Task: estimate the LDA result for the (11-20) facet of trigonal GePbC (P-3m1, no. 164) (5.8 Å slab) (remark: doubtful).
Answer: density of states within about 0.2 eV of the Fermi energy 0.371 states/eV per atom

Q: What does r2SCAN give for rhombohedral NiCu3 (R-3m, no. 166)?
A: The density of states within about 0.2 eV of the Fermi energy is 0.516 states/eV per atom.

Task: estimate the r2SCAN+SOC result for the (110) facet of tetragonal Ta2Pd3 (I4/mmm, no. 139) (7.9 Å slab).
Answer: density of states within about 0.2 eV of the Fermi energy 0.888 states/eV per atom

Q: What does r2SCAN+SOC give for the (010) facet of monoclinic Pd3Au4Cu (C2/m, no. 12) (6.0 Å slab) (remark: doubtful)?
A: The density of states within about 0.2 eV of the Fermi energy is 0.691 states/eV per atom.

Task: estimate the r2SCAN result for the (001) facet of orthorhombic Ti2AlO5 (Cmcm, no. 63) (19.3 Å slab).
Answer: density of states within about 0.2 eV of the Fermi energy 0.484 states/eV per atom

Task: estimate the r2SCAN result for a thin (101)-oriented layer of FePt4Pd (t ≈ 11 Å, outermost Pt atoms replaced with Au).
Answer: density of states within about 0.2 eV of the Fermi energy 0.895 states/eV per atom, electron spin polarization in an energy window around E_F -27.59 % and largest local spin magnetic moment μ_spin 3.349 μB

Q: What does PBEsol give for the (110) facet of tetragonal CrTiZrN3 (I4mm, no. 107) (4.3 Å slab)?
A: The density of states within about 0.2 eV of the Fermi energy is 0.425 states/eV per atom, the electron spin polarization in an energy window around E_F is -12.79 % and the largest local spin magnetic moment μ_spin is 1.510 μB.

Task: estimate the r2SCAN+D3(BJ) result for the (11-20) facet of hexagonal Zr3NbC2N2 (P-6m2, no. 187) (4.8 Å slab).
Answer: density of states within about 0.2 eV of the Fermi energy 0.655 states/eV per atom

Task: estimate the HISS result for a (110) film of MgZrZn2 (about 9 Å thick, with Li for the outermost Mg).
Answer: density of states within about 0.2 eV of the Fermi energy 0.456 states/eV per atom

Q: What does PBEsol give for the (10-11) surface of Co2CuSn4 (R-3m) (7.0 Å film)?
A: The density of states within about 0.2 eV of the Fermi energy is 0.743 states/eV per atom.

Q: What does HISS give for the (001) facet of tetragonal HoAu2 (I4/mmm, no. 139) (4.5 Å slab) (remark: doubtful)?
A: The density of states within about 0.2 eV of the Fermi energy is 0.507 states/eV per atom.

Task: estimate the MS1 result for the (110) facet of tetragonal MoCo2Al (P4/mmm, no. 123) (9.5 Å slab).
Answer: density of states within about 0.2 eV of the Fermi energy 0.793 states/eV per atom

Task: estimate the HSEsol result for the (001) facet of orthorhombic Ca3InGa (Cmcm, no. 63) (7.9 Å slab) (remark: doubtful).
Answer: density of states within about 0.2 eV of the Fermi energy 0.664 states/eV per atom

Task: estimate the HSE06 result for a thin (110)-oriented layer of OsAl (t ≈ 11 Å, outermost Os atoms replaced with Ru).
Answer: density of states within about 0.2 eV of the Fermi energy 0.693 states/eV per atom

Task: estimate the PBEsol result for monoclinic Mg2Pd3As2 (C2/m, no. 12).
Answer: density of states within about 0.2 eV of the Fermi energy 0.373 states/eV per atom, arithmetic mean of the Voigt and Reuss shear moduli 31.25 GPa, aggregate Young's modulus Y (VRH) 85.07 GPa, ν_H 0.361, polycrystalline longitudinal elastic wave velocity v_l 4.414 km s⁻¹ and aggregate shear-wave velocity V_S 2.057 km s⁻¹

Task: estimate the PBEsol+SOC result for the (10-11) facet of trigonal U2PN2 (P-3m1, no. 164) (5.8 Å slab) (remark: doubtful: the average over energy may be far from the value at the Fermi level itself, and can even change the other way).
Answer: density of states within about 0.2 eV of the Fermi energy 1.863 states/eV per atom

Task: estimate the PBEsol result for the (110) facet of tetragonal AuZn2Ga (P4/mmm, no. 123) (7.4 Å slab) (remark: doubtful).
Answer: density of states within about 0.2 eV of the Fermi energy 0.269 states/eV per atom

Task: estimate the MS0 result for the (100) facet of tetragonal MgLaZn2In (I-4m2, no. 119) (4.4 Å slab).
Answer: density of states within about 0.2 eV of the Fermi energy 0.990 states/eV per atom

Task: estimate the HSE06 result for the (101) surface of Mg2HfZn3 (P4/mmm) (12.0 Å film).
Answer: density of states within about 0.2 eV of the Fermi energy 0.435 states/eV per atom

Task: estimate the HSE06 result for tetragonal Sc3Ir2Ni (P4/mmm, no. 123).
Answer: density of states within about 0.2 eV of the Fermi energy 0.280 states/eV per atom

Q: What does LDA give for a freestanding sheet of monoclinic MoVS3Se (Cm, no. 8) (1-layer-thick film)?
A: The density of states within about 0.2 eV of the Fermi energy is 0.586 states/eV per atom.

Task: estimate the HSE06 result for hexagonal Hf5In (P-62m, no. 189).
Answer: density of states within about 0.2 eV of the Fermi energy 0.506 states/eV per atom

Q: What does r2SCAN give for a thin (110)-oriented layer of VFeGa (t ≈ 10 Å, outermost Ga atoms replaced with Zn) (remark: doubtful)?
A: The density of states within about 0.2 eV of the Fermi energy is 0.637 states/eV per atom, the electron spin polarization in an energy window around E_F is -6.15 % and the largest local spin magnetic moment μ_spin is 2.438 μB.

Task: estimate the HSE06 result for the (100) surface of Nb4CrN5 (I4/m) (10.3 Å film) (remark: doubtful).
Answer: density of states within about 0.2 eV of the Fermi energy 0.226 states/eV per atom